compound; symmetry; case; method; result
wurtzite LiCl; -; (20-21) surface; DFT-r2SCAN; surface energy per unit area 0.35 J m⁻²
copper magnesium selenide (Cu2MgSe2); P-3m1; -; DFT-r2SCAN; compression modulus 75 GPa